Calculated properties

ZrMo2C2 in R-3m
functional: r2SCAN meta-GGA
rigidity modulus: 127 GPa
modulus of elasticity in tension: 328 GPa